Computed values

At the r²SCAN level, Pd2Pt2Cu3 [#12] shows a nearest neighbours (Pt–Cu) of 2.56 Å and a nearest neighbours (Pd–Cu) of 2.63 Å. At the r²SCAN+rVV10 level, C15H14FNO2 [#2] shows a nearest neighbours (H–O) of 1.00 Å, a nearest neighbours (H–N) of 1.04 Å, a nearest neighbours (C–H) of 1.08 Å, a nearest neighbours (C–O) of 1.28 Å, a nearest neighbours (C–F) of 1.35 Å and a nearest neighbours (C–C) of 1.37 Å. At the r²SCAN level, MnPt3Zn2 [P4/mmm] shows a nearest neighbours (Pt–Zn) of 2.66 Å and a nearest neighbours (Mn–Pt) of 2.71 Å. At the r²SCAN+rVV10 level, CuPO3F·2H2O [#14] shows a nearest neighbours (H–O) of 0.98 Å, a nearest neighbours (P–O) of 1.50 Å, a nearest neighbours (P–F) of 1.57 Å and a nearest neighbours (Cu–O) of 1.90 Å. At the r²SCAN level, BaFeCoP2 [I-4m2] shows a nearest neighbours (Co–P) of 2.23 Å, a nearest neighbours (Fe–P) of 2.23 Å and a nearest neighbours (Ba–P) of 3.35 Å. At the r²SCAN level, Zr2N2Te [#71] shows a nearest neighbours (Zr–N) of 2.15 Å and a nearest neighbours (Zr–Te) of 2.99 Å. According to r²SCAN, Y2CoIr3P4 [#115] has a nearest neighbours (Ir–P) of 2.32 Å, a nearest neighbours (Co–P) of 2.39 Å and a nearest neighbours (Y–P) of 3.07 Å. At the r²SCAN+U level, SrCoRuO6 [#149] shows a nearest neighbours (Co–O) of 1.86 Å, a nearest neighbours (Ru–O) of 1.88 Å and a nearest neighbours (Sr–O) of 2.53 Å. According to r²SCAN+U+rVV10, LiTlMnBr6 [#149] has a nearest neighbours (Mn–Br) of 2.67 Å, a nearest neighbours (Li–Br) of 2.68 Å and a nearest neighbours (Tl–Br) of 2.79 Å. According to r²SCAN, Sc3Ni8Ga [#160] has a nearest neighbours (Ni–Ni) of 2.38 Å, a nearest neighbours (Ni–Ga) of 2.70 Å and a nearest neighbours (Sc–Ni) of 2.72 Å. According to r²SCAN, KPrCr2O8 [#164] has a nearest neighbours (Cr–O) of 1.59 Å, a nearest neighbours (Pr–O) of 2.37 Å and a nearest neighbours (K–O) of 2.88 Å. At the r²SCAN level, Ba4N12Te [#148] shows a nearest neighbours (N–N) of 1.15 Å, a nearest neighbours (Ba–N) of 2.75 Å and a nearest neighbours (Ba–Te) of 3.66 Å. According to r²SCAN, Rh3PdSn2 [#65] has a nearest neighbours (Rh–Sn) of 2.68 Å and a nearest neighbours (Rh–Pd) of 2.77 Å. According to r²SCAN, In9Ga2Bi [#123] has a nearest neighbours (In–Ga) of 3.17 Å, a nearest neighbours (In–In) of 3.20 Å and a nearest neighbours (In–Bi) of 3.38 Å. According to r²SCAN, CaSnO3 [#14] has a nearest neighbours (Sn–O) of 1.99 Å and a nearest neighbours (Ca–O) of 2.30 Å. At the r²SCAN level, LaAuGa [#62] shows a nearest neighbours (Au–Ga) of 2.67 Å and a nearest neighbours (La–Ga) of 3.18 Å.